{"formula": "Li2GdSiN3", "sg": "C2/m", "xc": "r2SCAN+rVV10", "net magnetic moment μ [μ_B/atom]": 0.00}
{"formula": "FeNiP6", "sg": "C2/m", "xc": "r2SCAN", "net magnetic moment μ [μ_B/atom]": 0.00}
{"formula": "tetragonal AlPt4Sc", "sg": "#139", "xc": "r2SCAN", "net magnetic moment μ [μ_B/atom]": 0.00}
{"formula": "RbV3O8", "sg": "P21/m", "xc": "r2SCAN+rVV10", "net magnetic moment μ [μ_B/atom]": 0.00}
{"formula": "rhombohedral DyNaO2", "sg": "#166", "xc": "r2SCAN", "remark": "4f moments left out", "net magnetic moment μ [μ_B/atom]": 0.00}
{"formula": "orthorhombic Zn4Y3Si4", "sg": "#71", "xc": "r2SCAN", "net magnetic moment μ [μ_B/atom]": 0.00}
{"formula": "Dy5Lu3Ir2Ga2", "sg": "F-43m", "xc": "r2SCAN", "remark": "4f moments left out", "net magnetic moment μ [μ_B/atom]": 0.00}
{"formula": "tetragonal Zn2Pt17Mg30", "sg": "#115", "xc": "r2SCAN", "net magnetic moment μ [μ_B/atom]": 0.00}
{"formula": "trigonal Cu3Pt5Li", "sg": "#162", "xc": "r2SCAN", "net magnetic moment μ [μ_B/atom]": 0.00}
{"formula": "rhombohedral Ru4AuNa3O12", "sg": "#146", "xc": "r2SCAN", "net magnetic moment μ [μ_B/atom]": 0.00}
{"formula": "tetragonal Hf7Ni2O12", "sg": "#119", "xc": "r2SCAN", "net magnetic moment μ [μ_B/atom]": 0.00}
{"formula": "tetragonal InY2Ca4O4", "sg": "#139", "xc": "r2SCAN", "net magnetic moment μ [μ_B/atom]": 0.00}
{"formula": "tetragonal AlPr2O3N", "sg": "#107", "xc": "r2SCAN", "remark": "4f moments left out", "net magnetic moment μ [μ_B/atom]": 0.00}
{"formula": "monoclinic AlCe2N3", "sg": "#15", "xc": "r2SCAN", "remark": "the magnetic order is undecided", "net magnetic moment μ [μ_B/atom]": 0.33}
{"formula": "triclinic SnTi4O10", "sg": "#2", "xc": "r2SCANh", "net magnetic moment μ [μ_B/atom]": 0.00}
{"formula": "orthorhombic BiPt2Sb", "sg": "#59", "xc": "r2SCAN+rVV10", "net magnetic moment μ [μ_B/atom]": 0.00}
{"formula": "rhombohedral W6MgO12", "sg": "#148", "xc": "r2SCAN", "net magnetic moment μ [μ_B/atom]": 0.00}
{"formula": "Ce2Si2S7", "sg": "P-1", "xc": "r2SCAN", "remark": "the magnetic order is undecided", "net magnetic moment μ [μ_B/atom]": 0.00}
{"formula": "rhombohedral W2As4Te3Se", "sg": "#160", "xc": "optB86b-vdW", "net magnetic moment μ [μ_B/atom]": 0.00}
{"formula": "trigonal CdTi2N", "sg": "#164", "xc": "PBEsol", "net magnetic moment μ [μ_B/atom]": 0.00}
{"formula": "tetragonal Ga2Os", "sg": "#139", "xc": "r2SCAN", "net magnetic moment μ [μ_B/atom]": 0.00}
{"formula": "hexagonal VTi2C3", "sg": "#194", "xc": "PBEsol", "net magnetic moment μ [μ_B/atom]": 0.00}
{"formula": "tetragonal Bi4Ba6O", "sg": "#128", "xc": "r2SCAN+rVV10", "net magnetic moment μ [μ_B/atom]": 0.00}
{"formula": "orthorhombic Mo2NdRbO8", "sg": "#60", "xc": "r2SCAN+rVV10", "remark": "4f moments left out", "net magnetic moment μ [μ_B/atom]": 0.00}